DFT results

When the etch step (*O)3SiF + COF2(g) → (*O)2SiF2 + *OCOF (COF2 breaking the Si-O back bond) on α-cristobalite SiO2(101) with 4.9 F per nm² (1.63 nm² cell) is calculated with HSE06-D3(BJ)//r²SCAN+rVV10 with a CCSD(T) cluster correction (remark: not checked against measurements), the ΔE_ads prior to reaction (< 0 when bound) is -0.24 eV and the ΔE_rxn from isolated reactants to product is 0.28 eV. We ran HSE06-D3(BJ)//r²SCAN+rVV10 with a CCSD(T) cluster correction on the reaction Si-H* + MoCl5 → Si-Cl* + MoHCl4 (ligand's swap with surface hydrogen) on Si(100)-(2×1), with one H on each dimer atom (1.18 nm² cell) (remark: not checked against measurements) and found that its adsorption energy of the reactant before it reacts (negative values mean binding) is -0.96 eV, its reaction energy from separated reactants to separated products is -0.39 eV, its pre-desorption reaction energy, from separated reactants to adsorbed products is -0.94 eV and its desorption energy of the volatile product is 0.56 eV.